DFT-PBEsol gives BaOsO$_3$ (Pm$\bar{3}$m) (under an applied pressure of 4 GPa) an average DOS within approximately ±0.2 eV of the Fermi level of 0.803 states/eV per atom.

DFT (LDA) predicts that ScTi$_2$PdN (I4/mcm) has an average DOS within approximately ±0.2 eV of the Fermi level of 0.573 states/eV per atom.

DFT (LDA) gives ordered Sn$_{0.125}$Ge$_{0.75}$Si$_{0.125}$ (I$\bar{4}$) ((001) plane strained biaxially by +3%) (remark: without LO-TO splitting) a highest Γ-point phonon frequency of 354 cm-1.

DFT (r2SCAN) gives La4S4TeSe (C2/m) a ΔH$_f$ of -2.35 eV atom⁻¹.

r2SCAN+SOC gives ScNb$_3$ (P6$_3$/mmc) a V/N of 19.8 A^3/atom.

DFT (r2SCAN) predicts that ordered In$_{0.2}$Ga$_{0.4}$Al$_{0.4}$As (Cm) has a ΔH$_f$ of -0.50 eV atom⁻¹.

DFT (LDA) gives Ga2AlBAs4 (P-42m) an isotropic aggregate V$_S$ of 3.244 km s⁻¹ and a Debye temperature Θ$_D$ from the average sound velocity of 396.2 K.

PET-OMAD-S (machine-learned potential) predicts that SnSi$_2$Ge$_3$ (Cm) has a lowest optical phonon frequency at Γ (imaginary shown as negative) of 63.65 cm-1.